DFT results

Ba3Sr4O7 (Immm), -3.6% uniaxial strain along [001]; r²SCAN; static dielectric constant κ 64.7
CsZnAs (No. 12), at 1 GPa; r²SCAN; static dielectric constant κ 10.2
Be2Zn3S4Se (No. 119), +1.2% shear strain between [100] and [001]; r²SCAN; static dielectric constant κ 8.2
La2SeSHF (No. 187), 2 + 2 superlattice; r²SCAN; static dielectric constant κ 16.7
Na2InAlSe4 (No. 82); PBEsol; static dielectric constant κ 8.6
LaBS3 (C2/m); r²SCAN; static dielectric constant κ 17.9
Mg2Zn2STe3 (No. 25); r²SCAN+D4; static dielectric constant κ 8.9
scandium tribromide (No. 221); LDA; static dielectric constant κ 28.0
LiAlSn2O6 (No. 146); r²SCAN; static dielectric constant κ 11.2
Cs3TeO3F3 (No. 146); r²SCAN; static dielectric constant κ 8.7
CaHOF (No. 160), +1.6% biaxial strain in the (0001) plane; PBEsol; static dielectric constant κ 5.9
bismuth metasilicate (No. 36), -3% uniaxial strain along [100]; PBEsol; static dielectric constant κ 31.7; vs observed: unstrained Bi2SiO5 (orthorhombic, Cmc21): static permittivity 30
CsNaAsH (No. 156); PBEsol (remark: doubtful); static dielectric constant κ 10.4
Na2AgTiF7 (No. 8); PBEsol; static dielectric constant κ 11.8
Ba2ZrTiO6 (No. 225), +1.5% uniaxial strain along [111]; PBEsol (remark: doubtful: two programs disagree under PBEsol); static dielectric constant κ 145.4
Al5P2As2Sb (I-4m2); PBEsol (remark: doubtful); static dielectric constant κ 11.7
MgCdS2 (No. 59); r²SCAN; static dielectric constant κ 21.7
Tl2PdCl3Br (Amm2); PBEsol; static dielectric constant κ 13.0
RbKH2Cl4 (No. 97); PBEsol; static dielectric constant κ 7.9
CsKBrI (No. 160), +2% uniaxial strain along [0001]; PBEsol; static dielectric constant κ 5.8
Sn3GeO8 (No. 115), +1% biaxial strain in the (110) plane; PBEsol; static dielectric constant κ 15.6
rhombohedral lanthanum gallate (No. 167); r²SCAN; static dielectric constant κ 30.7; vs observed: LaGaO3 (distorted perovskite, Pnma): static permittivity 25
Li2AlInSe4 (No. 82); PBEsol; static dielectric constant κ 8.3
Li2CdCl2Br2 (No. 65); r²SCAN+D4; static dielectric constant κ 20.2
GaAl3P3N (No. 25); r²SCAN (remark: doubtful); static dielectric constant κ 11.5
indium(III) sulfide (No. 148); PBEsol (remark: doubtful); static dielectric constant κ 19.5; vs observed: In2S3 (I41/amd): static permittivity 13.5
CaSnF6 (No. 225); LDA; static dielectric constant κ 4.7
CaMg2P2O8 (No. 147); r²SCAN+D4; static dielectric constant κ 6.9
Cs2WO2S2 (No. 15), -0.75% biaxial strain in the (001) plane; PBEsol; static dielectric constant κ 6.3
Sr4SSe3 (No. 47); PBEsol; static dielectric constant κ 11.7
wurtzite beryllia (No. 186); PBEsol; static dielectric constant κ 7.1; vs observed: static permittivity 6.5 (wurtzite, 293 K, at 1 MHz)
B8P3As4Sb (No. 6); r²SCAN (remark: doubtful); static dielectric constant κ 9.6